Calculated properties

clean bixbyite In2O3(111) surface, surface In atom (bonded to 5 O, and to O of the adsorbate; 1.2 Å below the adsorbate-free surface's top heavy atom; one of 2 alike) beside intact adsorbed hexafluoroacetylacetone (enol), adsorbate coverage of 0.56 per nm²
functional: r2SCAN+rVV10
In-O bond length (min): 2.12 Å
largest bond length d(In–O): 2.26 Å
In(surface)-O(adsorbate) bond distance: 2.23 Å